First-principles data

| compound | space group | system | method | remark | result |
|---|---|---|---|---|---|
| monoclinic ZrO<sub>2</sub> | P2<sub>1</sub>/c, monoclinic | Ta-Y pair (Ta<sub>Zr</sub>–Y<sub>Zr</sub>), charge +1, spin 1/2, about C1 symmetry | HSE | - | net spin magnetization summed over all O sites 1.04 electrons; net spin magnetization summed over all Ta sites 0.00 electrons; net spin magnetization summed over all Y sites -0.01 electrons; net spin magnetization summed over all Zr sites -0.04 electrons |
| rutile TiO2 | P42/mnm | Tc on Ti's site, charge -2, spin 3/2, about Cs symmetry | r2SCAN on HSE06 geometries | this charge is never the stable one | net spin magnetization summed over all O sites 0.37 electrons; net spin magnetization summed over all Tc sites 1.68 electrons; net spin magnetization summed over all Ti sites 0.96 electrons |
| ZrSiO4 | I41/amd | P on Si's site next to Y on Zr's site, charge +1, spin 1/2, about Cs symmetry | HSE | - | net spin magnetization summed over all O sites 1.04 electrons; net spin magnetization summed over all P sites 0.00 electrons; net spin magnetization summed over all Si sites -0.02 electrons; net spin magnetization summed over all Y sites -0.01 electrons; net spin magnetization summed over all Zr sites -0.02 electrons |